{"formula": "a-In₀.₈₁Ge₀.₁₃Zn₀.₀₆Ox", "xc": "r²SCAN+rVV10", "remark": "a learned potential made the glass", "material density [g/cc]": 6.525, "elastic modulus (E) [GPa]": 102, "avg. CN of cations": 5.38, "mean bond length ⟨d⟩ [Å]": 2.110, "formation energy [eV/atom]": -1.76}